Calculated properties

ωB97M-V/SMD//B3LYP-D4 with no outer waters and a literature proton hydration energy gives the reaction [Zr(OH)4(H2O)2] + NCS⁻ + H⁺ ⇌ [Zr(NCS)(OH)3(H2O)2] + H2O in aqueous solution (ligand, in any protonation state: thiocyanate) (remark: not checked against measurements, and ωB97M-V/SMD's mean absolute error on binding constants is 8.1 log units) a log10 of the equilibrium constant at 25 °C of 7.6 and a standard Gibbs energy of reaction at 25 °C of -43.6 kJ/mol.
LC-ωPBE-D3(BJ)/SMD//B3LYP-D4 with no outer waters predicts that the aqueous-phase ligand substitution step [Sn(HO2)(OH)5]²⁻ + H2O2 ⇄ [Sn(HO2)2(OH)4]²⁻ + H2O (ligand, in any protonation state: peroxide) (remark: not checked against measurements, and ωB97M-V/SMD's mean absolute error on binding constants is 8.1 log units) has a log10 of the equilibrium constant at 25 °C of 1.6.
ωB97M-V/SMD//B3LYP-D4 with no outer waters gives the aqueous-phase substitution reaction [VO2(H2O)4]⁺ + C2H4O2 → [VO2(C2H4O2)(H2O)3]⁺ + H2O (ligand, in any protonation state: acetate) (remark: not checked against measurements, and ωB97M-V/SMD's mean absolute error on binding constants is 8.1 log units) a log10 of the equilibrium constant at 25 °C of -0.4 and a standard Gibbs energy of reaction at 25 °C of 2.2 kJ/mol.
DLPNO-CCSD(T)/CBS//B3LYP-D4 plus ωB97M-V/SMD solvation with no outer waters and a literature proton hydration energy predicts that the aqueous equilibrium [Sb(OH)4]⁻ + Cl⁻ + H⁺ ⇌ [SbCl(OH)3]⁻ + H2O (remark: not checked against measurements, and ωB97M-V/SMD's mean absolute error on binding constants is 8.1 log units) has a log10 of the equilibrium constant at 25 °C of 20.0.
ωB97M-V/C-PCM//B3LYP-D4 with no outer waters predicts that the aqueous equilibrium [TaO(OH)3(H2O)2] + C4H4O4 ⇌ [Ta(C4H2O4)(OH)3(H2O)] + 2 H2O (ligand, in any protonation state: maleate) (remark: not checked against measurements, and ωB97M-V/SMD's mean absolute error on binding constants is 8.1 log units) has a log10 of the equilibrium constant at 25 °C of 7.3.
r²SCAN-D4/SMD//B3LYP-D4 with no outer waters gives the aqueous ligand substitution [MoF5(OH)]⁻ + HF → [MoF6]⁻ + H2O (remark: not checked against measurements, and ωB97M-V/SMD's mean absolute error on binding constants is 8.1 log units) a log10 of the equilibrium constant at 25 °C of 4.8.
ωB97M-V/SMD//B3LYP-D4 with 12 explicit outer waters plus a DLPNO-CCSD(T) correction found without them predicts that the aqueous equilibrium [ZrF2(OH)2(H2O)2] + HF + H2O ⇌ [ZrF3(OH)(H2O)4] (remark: not checked against measurements, and ωB97M-V/SMD's mean absolute error on binding constants is 1.8 log units) has a log10 of the equilibrium constant at 25 °C of 5.8.
ωB97M-V/SMD//B3LYP-D4 with 12 explicit outer waters plus a DLPNO-CCSD(T) correction found without them gives the reaction [Zr(OH)4(H2O)2] + C2H6O2 ⇌ [Zr(C2H5O2)(OH)3(H2O)] + 2 H2O in aqueous solution (ligand, in any protonation state: ethylene glycol) (remark: not checked against measurements, and ωB97M-V/SMD's mean absolute error on binding constants is 1.8 log units) a log10 of the equilibrium constant at 25 °C of 2.1.
PBE0-D3(BJ)/SMD//B3LYP-D4 with 12 explicit outer waters predicts that the aqueous equilibrium [Hf(OH)4(H2O)2] + C5H8O2 ⇌ [Hf(C5H7O2)(OH)3(H2O)] + 2 H2O (ligand, in any protonation state: acetylacetonate) (remark: not checked against measurements, and ωB97M-V/SMD's mean absolute error on binding constants is 1.8 log units) has a log10 of the equilibrium constant at 25 °C of 9.8.
ωB97M-V/SMD//B3LYP-D4 with 12 explicit outer waters predicts that the aqueous-phase ligand substitution step [SiO2(OH)2]²⁻ + C6H5NO2 ⇄ [SiO2(C6H4NO2)(OH)]²⁻ + H2O (ligand, in any protonation state: picolinate) (remark: not checked against measurements, and ωB97M-V/SMD's mean absolute error on binding constants is 1.8 log units) has a log10 of the equilibrium constant at 25 °C of -8.9 and a standard Gibbs energy of reaction at 25 °C of 50.5 kJ/mol.
LC-ωPBE-D3(BJ)/SMD//B3LYP-D4 with no outer waters and a literature proton hydration energy gives the ligand exchange [Hf(OH)4(H2O)2] + Cl⁻ + H⁺ ⇌ [HfCl(OH)3(H2O)2] + H2O in water (remark: not checked against measurements, and ωB97M-V/SMD's mean absolute error on binding constants is 8.1 log units) a log10 of the equilibrium constant at 25 °C of 12.7.
ωB97M-V/SMD//B3LYP-D4 with 12 explicit outer waters gives the aqueous equilibrium [RuO(O2)(OH)2(H2O)] + H2O2 ⇌ [RuO(HO2)(O2)(OH)(H2O)2] (ligand, in any protonation state: peroxide) (remark: not checked against measurements, and ωB97M-V/SMD's mean absolute error on binding constants is 1.8 log units; a ligand is largely a radical, so the oxidation state is only formal) a log10 of the equilibrium constant at 25 °C of 1.6 and a standard Gibbs energy of reaction at 25 °C of -8.9 kJ/mol.